First-principles data

When B1 Cl2 Cs1 O3 Zn2 (No. 155) is calculated with DFT-r2SCAN (remark: without LO-TO splitting), the highest zone-center phonon frequency is 1255 cm⁻¹. When Al2 As1 In2 Sb3 (No. 160) is calculated with MACE-MPA-0 (machine-learned potential) (remark: without LO-TO splitting), the highest zone-center phonon frequency is 314 cm⁻¹. When MgCd3Te3Se (R3m) is calculated with DFT-r2SCAN (remark: without LO-TO splitting), the highest zone-center phonon frequency is 264 cm⁻¹. We ran HISS on Al6 Cu1 Zn2 (No. 189) (remark: without LO-TO splitting) and found that its highest zone-center phonon frequency is 301 cm⁻¹. We ran DFT (LDA) on Al1 Bi1 Se1 (No. 11) (remark: without LO-TO splitting) and found that its highest zone-center phonon frequency is 391 cm⁻¹. When Cd1 Mg1 S3 Zn1 (No. 160) (-1% uniaxial deformation along [112̄0]) is calculated with DFT-PBEsol (remark: without LO-TO splitting), the highest zone-center phonon frequency is 361 cm⁻¹. We ran DFT (LDA) on Cs1 F4 Tl1 Zn1 (No. 107) (remark: without LO-TO splitting) and found that its highest zone-center phonon frequency is 407 cm⁻¹. When Ag1 Ba4 C2 Li1 O10 (No. 121) is calculated with DFT-r2SCAN (remark: without LO-TO splitting), the highest zone-center phonon frequency is 1430 cm⁻¹.